First-principles data

h-BN, N–C defect pair (N_B–C_B), at the measured lattice, charge 0, spin 1/2, about C1 symmetry, nucleus: N with 1 N at 1.40 Å and 2 B at 1.43 to 1.47 Å, 1.4 Å from the atom with the most spin by r2SCAN on HSE06 geometries (remark: in a test radical the isotropic part was over 25% off the all-electron value) => a_iso(¹⁴N) -0.56 MHz, ¹⁴N dipolar HFCC A_dip (A∥ = A_iso + 2A_dip) 2.48 MHz
wurtzite GaN (space group P6_3mc), F–Ca defect pair (F_N–Ca_Ga), charge 0, spin 1/2, about C1 symmetry, nucleus: N with 4 Ga at 1.93 to 1.96 Å, 1.96 Å from the atom with the most spin, the lower in isotropic coupling's size of 2 such by PBEsol on HSE06 geometries (remark: this charge is never the stable one) => a_iso(¹⁴N) 35.1 MHz, ¹⁴N dipolar HFCC A_dip (A∥ = A_iso + 2A_dip) 3.49 MHz, quadrupolar coupling constant CQ for nitrogen-14 0.11 MHz, Voronoi spin population of the atom 0.082 electrons
wurtzite AlN, O–O defect pair (O_N–O_N), charge +1, spin 1/2, about Cs symmetry, nucleus: N with 4 Al at 1.88 to 1.89 Å, 1.88 Å from the atom with the most spin by r2SCAN on HSE06 geometries (remark: this charge is never the stable one; in a test radical the isotropic part was over 25% off the all-electron value) => a_iso(¹⁴N) 28.5 MHz, ¹⁴N dipolar HFCC A_dip (A∥ = A_iso + 2A_dip) 1.95 MHz
beta-Si3N4 (space group P63/m), Cd on Si's site, charge -1, spin 1/2, about Cs symmetry, nucleus: N with 2 Si at 1.73 Å and 1 Cd at 2.14 Å, with the most spin by HSE06 => a_iso(¹⁴N) 26.3 MHz, ¹⁴N dipolar HFCC A_dip (A∥ = A_iso + 2A_dip) 36.3 MHz, quadrupolar coupling constant CQ for nitrogen-14 4.80 MHz, electric field gradient asymmetry parameter 0.61, Voronoi spin population of the atom 0.750 electrons, site-projected net spin of s character (PAW sphere) 0.019 electrons
rock-salt MgO, N–F defect pair (N_O–F_O), charge +1, spin 1/2, about C2 symmetry, nucleus: N with 6 Mg at 2.10 to 2.17 Å, part of the defect and with the most spin by DD-PBE0 on HSE06 geometries => a_iso(¹⁴N) 11.7 MHz, ¹⁴N dipolar HFCC A_dip (A∥ = A_iso + 2A_dip) 36.1 MHz, quadrupolar coupling constant CQ for nitrogen-14 6.96 MHz, Voronoi spin population of the atom 0.802 electrons